Calculations on KYSiSe3S [P21] with MACE-MPA-0 (machine-learned potential) yield a V/N of 28.3 Å³ per atom.